{"compound": "a free-standing (101) film of 8 cation layers cut from polar orthorhombic (Pca21) ZrO2", "system": "polar axis c, with 3 H2O taken up on each face and 1 × (H⁺ taken off on the positive face and H⁺ added on the negative face) per 37 Å² cell", "method": "r2SCAN+rVV10", "remark": "not checked against measurements", "mean bond length in cation layer 7 (counted from the polarization's positive face) [Å]": 2.153, "mean bond length in cation layer 8 (counted from the polarization's positive face) [Å]": 2.148}